Q: What does DFT (LDA) give for a sheet of Mg3CuCl8 (P2/m) (1 layer)?
A: The density of states within about 0.2 eV of the Fermi level is 0.563 states/eV per atom, the spin polarisation near the Fermi level is -20.32 % and the largest spin moment on one atom is 0.100 μB.